Calculated properties

When Sc substituting for Mg in MgMoN2 (space group P63/mmc) (1 in 8) is calculated with r2SCAN+rVV10 (remark: doubtful: the moment doesn't fit the electron count, so bands are partly filled on this k-mesh), the net spin magnetic moment per cell is 0.888 μB and the maximum local spin moment is 0.084 μB.
We ran PBEsol+DMFT on the (100) surface plane of Ir4Ru5 (space group I4/mmm) (8.0 Å thick) and found that its calculated band gap Eg is 0.00 eV.
We ran DD-r2SCANH on CrHO2 (space group Cc) and found that its calculated width of the largest electronic gap close to EF is 4.476 eV, its calculated electronic gap between occupied and empty levels is 4.476 eV and its maximum local spin moment is 2.870 μB. As measured, CrHO2 (phase not stated) has an optical gap of 3.0 eV (n-type inner layer of passive film on Cr, pH 8.5 buffer, photocurrent spectroscopy).
When the (11-20) surface plane of MgPbS2 (space group R-3m) (3.9 Å thick) is calculated with PET-OMat-S (machine-learned potential), the surface energy σ is 0.20 J/m².